DFT results

hexagonal lanthanum(III) oxide (P-3m1), pair made of a substitutional Zr impurity at the La site and an O vacancy defect, charge 0, spin 1/2, on the O site with 4 La at a mean 2.39 Å, about Cs symmetry, nucleus: La with 6 O at 2.37 to 2.78 Å, 3.51 Å from the atom with the most spin, mean of 2 alike | DD-PBE0 on HSE06 geometries (remark: hardly checked against measurements for such a metal; this charge is never the stable one; the orbital term is left out, and may be large; the isotropic part lacks core polarization) | isotropic hyperfine constant a_iso of ¹³⁹La 27.5 MHz | ¹³⁹La dipolar hyperfine term A_dip (A∥ = A_iso + 2A_dip) -5.34 MHz
monoclinic hafnium dioxide, pair made of a substitutional La impurity at the Hf site and a Li interstitial, charge +2, spin 1, about C1 symmetry, nucleus: La with 7 O at 2.29 to 2.44 Å, part of the defect, 2.38 Å from the atom with the most spin | PBEsol on HSE06 geometries (remark: the isotropic part lacks core polarization) | isotropic hyperfine constant a_iso of ¹³⁹La 65.7 MHz | ¹³⁹La dipolar hyperfine term A_dip (A∥ = A_iso + 2A_dip) -19.9 MHz
sapphire (aluminium oxide), pair made of a substitutional La impurity at the Al site and a substitutional La impurity at the Al site, charge -1, spin 1/2, about C1 symmetry, nucleus: La with 10 O at 2.18 to 3.04 Å, part of the defect and with the most spin | HSE06 (remark: hardly checked against measurements for such a metal; the orbital term is left out, and may be large; the isotropic part lacks core polarization) | isotropic hyperfine constant a_iso of ¹³⁹La 141 MHz | ¹³⁹La dipolar hyperfine term A_dip (A∥ = A_iso + 2A_dip) 8.13 MHz